First-principles data

unfunctionalized (0001) face of hexagonal La2O3, F atom (bonded to 3 La of the surface; F-surface La 2.51 to 2.62 Å; one of 2 alike) of reacted hexafluorobutadiene (split into 3 × F (on La) and C4F3 (on La and O)), adsorbed at a surface density of 0.83 × 10¹⁴ per cm² by r2SCAN ΔSCF on r2SCAN+rVV10 geometries (remark: not checked against measurements; other products may be lower) -> initial-state part of the F 1s shift (relative to F bonded to C in gaseous C4F6, a weighted mean over 6 such atoms) -4.03 eV
β-Si3N4(0001) with 6.0 OH and 6.0 NH per nm², F atom (bonded to Mo; accepting 2 H bonds from N) of intact adsorbed MoF6, coverage 0.67 per nm² by r2SCAN ΔSCF on r2SCAN+rVV10 geometries (remark: not checked against measurements; the surface is metastable, as it has a lower form; a bond of the surface opens) -> F 1s BE shift, initial-state part (reference: F bonded to Mo in gas-phase MoF6) -2.27 eV